Calculated properties

Compound & Space group & Functional & Remark & Result \\
\hline
TaTiRu2 & P4/mmm & PET-OMat-S (machine-learned potential) & - & G$_{Hill}$ 70.42 GPa; Hill Young's modulus E$_{H}$ 191.4 GPa; elastic constant C$_{11}$ 326.3 GPa; elastic constant C$_{12}$ 159.9 GPa; elastic constant C$_{13}$ 190.4 GPa; elastic constant C$_{33}$ 301.8 GPa \\
KLaSn2O6 & P4/mmm & vdW-DF-cx & - & G$_{Hill}$ 84.39 GPa; Hill Young's modulus E$_{H}$ 212.8 GPa; elastic constant C$_{11}$ 286.0 GPa; elastic constant C$_{12}$ 69.31 GPa; elastic constant C$_{13}$ 83.03 GPa \\
Ti$_{2}$CoAl$_{3}$ & No. 194 & EAM (force field) & doubtful: it relaxed to a cell whose proportions differ from the given one's by over 8% & G$_{Hill}$ 25.15 GPa; Hill Young's modulus E$_{H}$ 69.23 GPa; elastic constant C$_{11}$ 128.5 GPa; elastic constant C$_{12}$ 72.89 GPa; elastic constant C$_{13}$ 77.54 GPa; elastic constant C$_{33}$ 125.8 GPa \\
LiLuNiSn & F-43m & PET-OMat-S (machine-learned potential) & - & G$_{Hill}$ 59.39 GPa; Hill Young's modulus E$_{H}$ 144.9 GPa; elastic constant C$_{11}$ 150.1 GPa; elastic constant C$_{12}$ 54.42 GPa; elastic constant C$_{44}$ 68.61 GPa; polycrystalline Poisson's ratio ν (Hill average) 0.220 \\